## LiAg3Cu2P2S8 (C2)
PBEsol+D3(BJ) results
remark: doubtful: it includes the strain energy of another functional's geometry
mixing energy relative to Ag2CuPS4 and Li2CuPS4 in the Aem2 structure: -7.296 meV per atom

## Li3AgCu2P2S8 (C2)
sX-LDA results
remark: doubtful: it includes the strain energy of another functional's geometry
mixing energy relative to Ag2CuPS4 and Li2CuPS4 in the Aem2 structure: 5.776 meV per atom